DFT results

MgHg2CdGe2Si2P8 (space group P1, No. 1) by DFT (r2SCAN) -> magnetic moment per atom 0.00 μB/atom
zinc-blende MgTe by HSEsol -> magnetic moment per atom 0.00 μB/atom
BaSrPd (space group Pnma, No. 62) by DFT (r2SCAN) -> magnetic moment per atom 0.00 μB/atom
CsHgCl3 (space group P32) by r2SCAN+rVV10 -> magnetic moment per atom 0.00 μB/atom
LiMgMnIn12Ga2As16 (space group Fmm2, No. 42) by r2SCAN+rVV10 (remark: the magnetic order is undecided) -> magnetic moment per atom 0.12 μB/atom
LiLu2AgO4 (space group P-3m1, No. 164) by r2SCAN+rVV10 -> magnetic moment per atom 0.00 μB/atom
Cs4Pt3O3(TeO3)2 (space group P31m, No. 157) by r2SCAN+rVV10 -> magnetic moment per atom 0.00 μB/atom
SnTa2SeS4 (space group P-1, No. 2) by r2SCAN+rVV10 -> magnetic moment per atom 0.00 μB/atom
Cu2SiO3 (space group Immm, No. 71) by DFT (r2SCAN) -> magnetic moment per atom 0.00 μB/atom
orthorhombic V2O5 (space group Pmmn, No. 59) by r2SCAN+D4 -> magnetic moment per atom 0.00 μB/atom
norbergite-type Al3BO6 by hybrid DFT (HSE06) -> magnetic moment per atom 0.00 μB/atom
Ba2SmGaS5 (space group Ima2, No. 46) by DFT (r2SCAN) (remark: 4f moments left out) -> magnetic moment per atom 0.00 μB/atom